V4AuSiC2 [#187] by r2SCAN meta-GGA => product of resistivity and electron mean free path along the least favourable axis 17.0 ×10⁻¹⁶ Ω m²
SrSbAs [#35] by r2SCAN+rVV10 => product of resistivity and electron mean free path along the least favourable axis 159 ×10⁻¹⁶ Ω m²